First-principles data

Formula; Space group; Case; Functional; Remark; Result
low-density a-InGaZnO4 (ρ = 4.75 g/cm³); -; "O atom (of a hydroxyl; neighbours Zn at 2.11 Å (which has 4 O), In at 2.24 Å (5 O), Zn at 2.25 Å (4 O); H at 0.975 Å; 0.98 Å from the defect) at interstitial H (charge +1; as a hydroxyl; nearest metals Zn at 2.4 Å, Zn at 2.4 Å, Ga at 2.7 Å, In at 2.9 Å and Zn at 3.4 Å), 1 eV broadening, energies calibrated against the measured ZnO peak"; r²SCAN with half a core hole; "not checked against measurements; a learned potential made the glass"; "absolute height of the 1st of 3 peaks in the oxygen K-edge absorption spectrum 1.16 Mb; σ_peak (O K-edge, 2nd of 3 peaks) 1.02 Mb; maximum cross-section of the 3rd of 3 peaks in the O K-edge absorption spectrum 1.09 Mb"
single N-for-O substitution in an amorphous oxide with cation composition In:Ga:Zn = 1:4:1; -; O site, first coordination shell in the undefected structure: 2 Ga (1.81, 1.87 Å) + 1 Zn (1.94 Å); HISS; "a learned potential made the glass; not checked against measurements, and a related check on crystals missed; one site in one model"; "reaction energy for filling the oxygen vacancy with ½N2 (charge state 0 → -1, Fermi level at the CBM, negative if favorable) -0.69 eV; reaction energy for filling the oxygen vacancy with ½N2 (charge state +2 → -1, Fermi level at the CBM, negative if favorable) -1.71 eV"
gaseous BrCl; -; name: bromine monochloride; ωB97X-D3(BJ); -; "ZPE 0.029 eV; harmonic frequency ωe 470 cm^-1"
Al(111) (clean surface); -; "surface Al atom (bonded to 8 Al, and to O of the adsorbate; 0.1 Å above the adsorbate-free surface's top heavy atom; one of 2 alike) beside reacted MoO2Cl2 (split into ClMo (on Al), 2 × O (on Al) and Cl (on Al)), θ = 0.91 nm⁻²"; PBEsol ΔSCF on r²SCAN+rVV10 geometries; "its lab check passed, but had no case like this; other products may be lower"; "Al 2p3/2 core-level binding energy relative to EF (calibrated against one experimental peak) 73.20 eV; Al 2p3/2 chemical shift referenced to the substrate's own Al 2p3/2 line 0.55 eV"
aqueous-phase Si–Cl scission of SiCl3-Cl by the HF2⁻ ion; -; 3 extra explicit H2O, [etchant] = 1 M, associative pathway; ωB97M-V/C-PCM//B3LYP-D4; this method missed its lab check; "free energy of the pre-reaction complex with respect to the isolated reactants at 25 °C 37.3 kJ/mol; free energy of the Si–F bond-forming transition state TS1 relative to the isolated reactants at 25 °C 46.2 kJ/mol; ΔGIM relative to the sum of the isolated reactants (adduct intermediate, T = 25 °C) -26.6 kJ/mol; Gibbs energy of the Si–Cl cleavage transition state (TS2) at 25 °C measured from the reactants at infinite separation -18.7 kJ/mol; ΔG of the product complex vs. separated reactants (25 °C) -83.9 kJ/mol"
NiAl; Pm-3m; Mo migration by the vacancy mechanism, on Al's site, paired with a vacancy of Al, rich limits set by the pure elements or spontaneous vacancies, ignoring other compounds; RPBE on r²SCAN geometries; "the same calculation in r2SCAN missed its lab check; diffusion in real samples may be far faster"; "diffusion activation energy at the equilibrium vacancy concentration under Ni-rich conditions 2.59 eV; diffusion activation energy at the equilibrium vacancy concentration under Al-rich conditions 3.63 eV"
amorphous phase of In-Ga-Zn-O with 1:3:2 cation stoichiometry; -; "Ga atom (bonded to 5 O; 3.93 Å from the defect) at an O vacancy holding one H (charge +1; as H on metal; the missing O was bonded to 2 In, 1 Ga and 1 Zn; nearest metals Ga at 1.7 Å, In at 2.1 Å, In at 2.6 Å, Zn at 2.6 Å and Ga at 3.7 Å)"; LAK on r²SCAN geometries; "such values missed their lab check; a learned potential made the glass"; nuclear quadrupole coupling constant C_Q of ⁷¹Ga -14.1 MHz
bare m-HfO2(-111) surface; -; ordered monolayer of the sulfonic acid C12H26O3S (R-SO3H → RSO3* + H*, R = dodecyl, H* on a surface anion), packing density 2.29 molecules/nm², 1 per supercell; optB88-vdW on rev-vdW-DF2 geometries; not checked against measurements; reaction energy per molecule relative to the uncoated surface and gas-phase molecules (negative = favorable) -4.59 eV